With r2SCAN meta-GGA, we obtain for Na2V3SeS6 (space group Amm2) a splitting between the lowest CB and the next like-spin CB of 0.45 eV, a m_h* (DOS) of 6.2 m_0 and a valence band effective density of states N_v at 300 K of 3.9e+20 cm⁻³.
With HSE06 + SOC, we obtain for trigonal BaSi2 (space group P-3m1) an electrical conductivity per relaxation time σ/τ of the undoped material at 300 K of 230 ×10¹⁸ per Ω m s, an electrical conductivity per relaxation time σ/τ of the undoped material at 600 K of 230 ×10¹⁸ per Ω m s and an electrical conductivity per relaxation time σ/τ of the undoped material at 900 K of 240 ×10¹⁸ per Ω m s.
With r2SCAN meta-GGA, we obtain for tetragonal Ti2Fe2CoPtAl2 (space group P-4m2) an EFG V_zz (Pt) of 3.92 ×10²¹ V/m² and an EFG asymmetry parameter η at the Pt site of 0.71.
Calculations on a neutral Zn monovacancy in tetragonal Ir5ZnIn2B2 (iridium zinc indium boride) (space group P4/mbm) (at the Zn-rich extreme) with r2SCAN meta-GGA (remark: ends as In on Zn's site beside a vacancy of In) yield an E_f of 0.65 eV.